1. B32 ZnLi: PBEsol E_f -0.20 eV per atom
2. K6Cl5I (space group Cmmm, orthorhombic): PBEsol E_f -1.92 eV per atom
3. Ga4PAs2Sb (space group Pmm2, orthorhombic): r2SCAN (remark: doubtful: it includes the strain energy of another functional's geometry) E_f -0.38 eV per atom
4. Sn2Fe5HfGe2 (space group Cm, monoclinic): r2SCAN (remark: doubtful: it includes the strain energy of another functional's geometry) E_f 0.05 eV per atom